LaFeGe (P4/nmm)
functional: r²SCAN
plasma frequency: 1.81 eV
rms Fermi velocity: 2.06 ×10⁵ m/s
resistivity times mean free path: 35.1 ×10⁻¹⁶ Ω m²
lowest plasma frequency: 1.62 eV
highest plasma frequency: 2.14 eV
resistivity times mean free path along best axis: 26.9 ×10⁻¹⁶ Ω m²

hexagonal SrCa$_{2}$Ge$_{6}$ (#191)
functional: r²SCAN
plasma frequency: 5.19 eV
rms Fermi velocity: 7.72 ×10⁵ m/s
resistivity times mean free path: 15.4 ×10⁻¹⁶ Ω m²
lowest plasma frequency: 3.67 eV
highest plasma frequency: 5.80 eV
resistivity times mean free path along best axis: 12.8 ×10⁻¹⁶ Ω m²

Ca3NiIn3Si2 (P-62m)
functional: r²SCAN
plasma frequency: 3.20 eV
rms Fermi velocity: 5.66 ×10⁵ m/s
resistivity times mean free path: 29.2 ×10⁻¹⁶ Ω m²
lowest plasma frequency: 3.14 eV
highest plasma frequency: 3.31 eV
resistivity times mean free path along best axis: 24.5 ×10⁻¹⁶ Ω m²

BaNi4As2 (Cmmm)
functional: r²SCAN
plasma frequency: 2.92 eV
rms Fermi velocity: 2.64 ×10⁵ m/s
resistivity times mean free path: 17.2 ×10⁻¹⁶ Ω m²
lowest plasma frequency: 2.00 eV
highest plasma frequency: 3.80 eV
resistivity times mean free path along best axis: 10.5 ×10⁻¹⁶ Ω m²

hexagonal CaScNi$_{2}$As$_{2}$ (#194)
functional: r²SCAN
plasma frequency: 3.51 eV
rms Fermi velocity: 4.63 ×10⁵ m/s
resistivity times mean free path: 19.3 ×10⁻¹⁶ Ω m²
lowest plasma frequency: 3.19 eV
highest plasma frequency: 4.07 eV
resistivity times mean free path along best axis: 12.4 ×10⁻¹⁶ Ω m²

trigonal Ti$_{4}$CP$_{2}$N (#164)
functional: r²SCAN
plasma frequency: 3.56 eV
rms Fermi velocity: 3.77 ×10⁵ m/s
resistivity times mean free path: 14.9 ×10⁻¹⁶ Ω m²
lowest plasma frequency: 2.98 eV
highest plasma frequency: 3.82 eV
resistivity times mean free path along best axis: 13.0 ×10⁻¹⁶ Ω m²

orthorhombic Rh$_{2}$GeAs (#31)
functional: r²SCAN
plasma frequency: 3.61 eV
rms Fermi velocity: 6.97 ×10⁵ m/s
resistivity times mean free path: 26.8 ×10⁻¹⁶ Ω m²
lowest plasma frequency: 2.45 eV
highest plasma frequency: 4.84 eV
resistivity times mean free path along best axis: 14.9 ×10⁻¹⁶ Ω m²

tetragonal Fe$_{3}$Ir (#123)
functional: r²SCAN
plasma frequency: 5.40 eV
rms Fermi velocity: 6.41 ×10⁵ m/s
resistivity times mean free path: 12.5 ×10⁻¹⁶ Ω m²
lowest plasma frequency: 5.36 eV
highest plasma frequency: 5.42 eV
resistivity times mean free path along best axis: 11.6 ×10⁻¹⁶ Ω m²

rhombohedral Ni$_{3}$InSnS$_{2}$ (#166)
functional: r²SCAN
plasma frequency: 3.61 eV
rms Fermi velocity: 3.57 ×10⁵ m/s
resistivity times mean free path: 15.3 ×10⁻¹⁶ Ω m²
lowest plasma frequency: 3.15 eV
highest plasma frequency: 3.82 eV
resistivity times mean free path along best axis: 13.6 ×10⁻¹⁶ Ω m²

tetragonal ScCuGa$_{5}$ (#123)
functional: r²SCAN
plasma frequency: 6.27 eV
rms Fermi velocity: 8.43 ×10⁵ m/s
resistivity times mean free path: 11.3 ×10⁻¹⁶ Ω m²
lowest plasma frequency: 5.37 eV
highest plasma frequency: 6.68 eV
resistivity times mean free path along best axis: 10.5 ×10⁻¹⁶ Ω m²

tetragonal ordered Mg$_{0.5}$Zn$_{0.5}$Au$_{7}$ (#123)
functional: r²SCAN
plasma frequency: 7.34 eV
rms Fermi velocity: 11.2 ×10⁵ m/s
resistivity times mean free path: 10.5 ×10⁻¹⁶ Ω m²
lowest plasma frequency: 7.19 eV
highest plasma frequency: 7.42 eV
resistivity times mean free path along best axis: 10.4 ×10⁻¹⁶ Ω m²

La5Mg8Si8 (C2/m)
functional: r²SCAN
plasma frequency: 1.39 eV
rms Fermi velocity: 2.54 ×10⁵ m/s
resistivity times mean free path: 72.5 ×10⁻¹⁶ Ω m²
lowest plasma frequency: 0.91 eV
highest plasma frequency: 1.96 eV
resistivity times mean free path along best axis: 41.6 ×10⁻¹⁶ Ω m²

tetragonal Ni$_{5}$GeTe$_{2}$ (#139)
functional: r2SCAN+rVV10
plasma frequency: 3.20 eV
rms Fermi velocity: 3.73 ×10⁵ m/s
resistivity times mean free path: 19.6 ×10⁻¹⁶ Ω m²
lowest plasma frequency: 1.04 eV
highest plasma frequency: 3.85 eV
resistivity times mean free path along best axis: 13.7 ×10⁻¹⁶ Ω m²

monoclinic PuHfCl$_{6}$ (#12)
functional: r2SCAN+rVV10
plasma frequency: 0.66 eV
rms Fermi velocity: 1.61 ×10⁵ m/s
resistivity times mean free path: 206 ×10⁻¹⁶ Ω m²
lowest plasma frequency: 0.27 eV
highest plasma frequency: 1.06 eV
resistivity times mean free path along best axis: 81.2 ×10⁻¹⁶ Ω m²

tetragonal Rh$_{2}$HfGa (#123)
functional: r²SCAN
plasma frequency: 4.40 eV
rms Fermi velocity: 5.69 ×10⁵ m/s
resistivity times mean free path: 14.8 ×10⁻¹⁶ Ω m²
lowest plasma frequency: 2.87 eV
highest plasma frequency: 6.45 eV
resistivity times mean free path along best axis: 7.34 ×10⁻¹⁶ Ω m²

orthorhombic Ag$_{3}$Au$_{5}$ (#65)
functional: r²SCAN
plasma frequency: 7.77 eV
rms Fermi velocity: 12.4 ×10⁵ m/s
resistivity times mean free path: 10.6 ×10⁻¹⁶ Ω m²
lowest plasma frequency: 7.54 eV
highest plasma frequency: 8.02 eV
resistivity times mean free path along best axis: 10.0 ×10⁻¹⁶ Ω m²

tetragonal IrCuGa$_{4}$ (#141)
functional: r²SCAN
plasma frequency: 6.15 eV
rms Fermi velocity: 8.23 ×10⁵ m/s
resistivity times mean free path: 11.1 ×10⁻¹⁶ Ω m²
lowest plasma frequency: 5.81 eV
highest plasma frequency: 6.32 eV
resistivity times mean free path along best axis: 10.4 ×10⁻¹⁶ Ω m²

BaCu2As2 (I4/mmm)
functional: r²SCAN
plasma frequency: 4.23 eV
rms Fermi velocity: 5.35 ×10⁵ m/s
resistivity times mean free path: 15.4 ×10⁻¹⁶ Ω m²
lowest plasma frequency: 3.24 eV
highest plasma frequency: 4.65 eV
resistivity times mean free path along best axis: 13.0 ×10⁻¹⁶ Ω m²

MoAlB MAB phase (#63)
functional: r²SCAN
plasma frequency: 3.06 eV
rms Fermi velocity: 4.33 ×10⁵ m/s
resistivity times mean free path: 24.8 ×10⁻¹⁶ Ω m²
lowest plasma frequency: 1.76 eV
highest plasma frequency: 4.04 eV
resistivity times mean free path along best axis: 14.5 ×10⁻¹⁶ Ω m²

tetragonal Sc$_{8}$CuC$_{4}$ (#87)
functional: r²SCAN
plasma frequency: 1.73 eV
rms Fermi velocity: 2.05 ×10⁵ m/s
resistivity times mean free path: 37.4 ×10⁻¹⁶ Ω m²
lowest plasma frequency: 0.84 eV
highest plasma frequency: 2.76 eV
resistivity times mean free path along best axis: 16.0 ×10⁻¹⁶ Ω m²

monoclinic VNi$_{4}$Ga (#12)
functional: r²SCAN
plasma frequency: 3.33 eV
rms Fermi velocity: 2.74 ×10⁵ m/s
resistivity times mean free path: 14.4 ×10⁻¹⁶ Ω m²
lowest plasma frequency: 2.52 eV
highest plasma frequency: 3.93 eV
resistivity times mean free path along best axis: 9.76 ×10⁻¹⁶ Ω m²

orthorhombic Ba$_{2}$LaSnS$_{5}$ (#36)
functional: r2SCAN+rVV10
plasma frequency: 2.06 eV
rms Fermi velocity: 9.23 ×10⁵ m/s
resistivity times mean free path: 108 ×10⁻¹⁶ Ω m²
lowest plasma frequency: 0.04 eV
highest plasma frequency: 3.55 eV
resistivity times mean free path along best axis: 36.4 ×10⁻¹⁶ Ω m²

trigonal La$_{4}$P$_{2}$Cl$_{3}$ (#164)
functional: r2SCAN+rVV10
plasma frequency: 3.10 eV
rms Fermi velocity: 4.78 ×10⁵ m/s
resistivity times mean free path: 26.5 ×10⁻¹⁶ Ω m²
lowest plasma frequency: 0.14 eV
highest plasma frequency: 3.79 eV
resistivity times mean free path along best axis: 17.7 ×10⁻¹⁶ Ω m²

monoclinic NaIr$_{4}$S$_{8}$ (#8)
functional: r²SCAN
plasma frequency: 1.40 eV
rms Fermi velocity: 2.19 ×10⁵ m/s
resistivity times mean free path: 60.3 ×10⁻¹⁶ Ω m²
lowest plasma frequency: 0.53 eV
highest plasma frequency: 2.14 eV
resistivity times mean free path along best axis: 27.7 ×10⁻¹⁶ Ω m²

Sc2AgZn3 (Fmmm)
functional: r²SCAN
plasma frequency: 4.70 eV
rms Fermi velocity: 5.46 ×10⁵ m/s
resistivity times mean free path: 12.8 ×10⁻¹⁶ Ω m²
lowest plasma frequency: 3.86 eV
highest plasma frequency: 5.99 eV
resistivity times mean free path along best axis: 8.29 ×10⁻¹⁶ Ω m²

tetragonal RuRh$_{8}$ (#139)
functional: r²SCAN
plasma frequency: 6.44 eV
rms Fermi velocity: 4.69 ×10⁵ m/s
resistivity times mean free path: 6.05 ×10⁻¹⁶ Ω m²
lowest plasma frequency: 6.40 eV
highest plasma frequency: 6.50 eV
resistivity times mean free path along best axis: 5.77 ×10⁻¹⁶ Ω m²

Rb2MgTlSb2 (Ibam)
functional: r2SCAN+rVV10
plasma frequency: 2.16 eV
rms Fermi velocity: 6.84 ×10⁵ m/s
resistivity times mean free path: 73.6 ×10⁻¹⁶ Ω m²
lowest plasma frequency: 0.07 eV
highest plasma frequency: 3.03 eV
resistivity times mean free path along best axis: 38.1 ×10⁻¹⁶ Ω m²

tetragonal Ca$_{2}$ScRh$_{5}$Si$_{2}$ (#127)
functional: r²SCAN
plasma frequency: 3.61 eV
rms Fermi velocity: 5.28 ×10⁵ m/s
resistivity times mean free path: 20.9 ×10⁻¹⁶ Ω m²
lowest plasma frequency: 2.81 eV
highest plasma frequency: 4.82 eV
resistivity times mean free path along best axis: 11.6 ×10⁻¹⁶ Ω m²

monoclinic La$_{4}$RhAsTe$_{2}$ (#10)
functional: r2SCAN+rVV10
plasma frequency: 1.97 eV
rms Fermi velocity: 2.54 ×10⁵ m/s
resistivity times mean free path: 35.0 ×10⁻¹⁶ Ω m²
lowest plasma frequency: 1.48 eV
highest plasma frequency: 2.32 eV
resistivity times mean free path along best axis: 25.0 ×10⁻¹⁶ Ω m²

CeAu4Si2 (Cmmm)
functional: r²SCAN
plasma frequency: 5.04 eV
rms Fermi velocity: 7.50 ×10⁵ m/s
resistivity times mean free path: 15.4 ×10⁻¹⁶ Ω m²
lowest plasma frequency: 4.56 eV
highest plasma frequency: 5.29 eV
resistivity times mean free path along best axis: 14.3 ×10⁻¹⁶ Ω m²

orthorhombic La$_{3}$Tl$_{2}$Sn$_{5}$ (#65)
functional: r²SCAN
plasma frequency: 3.94 eV
rms Fermi velocity: 5.47 ×10⁵ m/s
resistivity times mean free path: 19.1 ×10⁻¹⁶ Ω m²
lowest plasma frequency: 3.10 eV
highest plasma frequency: 4.31 eV
resistivity times mean free path along best axis: 16.4 ×10⁻¹⁶ Ω m²

CaPt2Al9 (I41/amd)
functional: r²SCAN
plasma frequency: 3.31 eV
rms Fermi velocity: 4.84 ×10⁵ m/s
resistivity times mean free path: 24.1 ×10⁻¹⁶ Ω m²
lowest plasma frequency: 2.18 eV
highest plasma frequency: 4.83 eV
resistivity times mean free path along best axis: 12.7 ×10⁻¹⁶ Ω m²